Simulation summary

At the r2SCAN+rVV10 level, NbSCl in P63mc shows a net moment of 0.0 μB/atom.
According to r2SCAN, rhombohedral Ta4In2O11 in R-3c, No. 167 has a net moment of 0.0 μB/atom.
At the PBEsol level, hexagonal Hg6Er2Ca in P6/mmm, No. 191 (remark: 4f moments left out) shows a net moment of 0.0 μB/atom.
According to r2SCAN, tetragonal Cu2SrP2 in I4/mmm, No. 139 has a net moment of 0.0 μB/atom.
According to r2SCAN+rVV10, rhombohedral Rh2Si3Te3 in R-3, No. 148 has a net moment of 0.0 μB/atom.
At the r2SCAN+rVV10 level, monoclinic Ga2Te3 in Cc, No. 9 shows a net moment of 0.0 μB/atom.
According to r2SCAN, monoclinic Ti2AlLiN4 in P2/m, No. 10 has a net moment of 0.0 μB/atom.
According to r2SCAN+rVV10, rhombohedral Bi2PbS4 in R-3m, No. 166 has a net moment of 0.0 μB/atom.
At the r2SCAN+rVV10 level, cubic BiAgRb2Br6 in Fm-3m, No. 225 shows a net moment of 0.0 μB/atom.
At the r2SCAN+rVV10 level, orthorhombic AuSbO4 in Cmmm, No. 65 shows a net moment of 0.0 μB/atom.
At the r2SCAN+rVV10 level, orthorhombic Cs3PO2S2 in Pnma, No. 62 shows a net moment of 0.0 μB/atom.
According to r2SCAN, tetragonal FeTl2BrF4 in P4/mmm, No. 123 has a net moment of 0.0 μB/atom.
According to r2SCAN, trigonal TiBiSbO6 in P-31c, No. 163 has a net moment of 0.0 μB/atom.
According to r2SCAN+rVV10, monoclinic KIO3 in Pc, No. 7 has a net moment of 0.0 μB/atom.
At the r2SCAN level, monoclinic Pb2PoO6Te in P21, No. 4 shows a net moment of 0.0 μB/atom.
According to r2SCAN+D4, triclinic GaN4O4F7 in P1, No. 1 has a net moment of 0.0 μB/atom.
At the r2SCAN level, SnMoO2F4 in P-421m shows a net moment of 0.0 μB/atom.
According to r2SCAN+rVV10, orthorhombic H3BrI2 in Cmc21, No. 36 has a net moment of 0.0 μB/atom.
According to r2SCAN+rVV10, monoclinic ThTe3 in P21/m, No. 11 has a net moment of 0.0 μB/atom.
At the r2SCAN level, trigonal W2InRbO8 in P-3m1, No. 164 shows a net moment of 0.0 μB/atom.
According to r2SCAN, orthorhombic BiRh in Pnma, No. 62 has a net moment of 0.0 μB/atom.
At the r2SCAN level, orthorhombic LiN in Immm, No. 71 shows a net moment of 0.0 μB/atom.
At the PBE level, cubic AgPtNb6 in Pm-3, No. 200 shows a net moment of 0.0 μB/atom.
According to r2SCAN+rVV10, tetragonal BeRaBr4 in I41/a, No. 88 has a net moment of 0.0 μB/atom.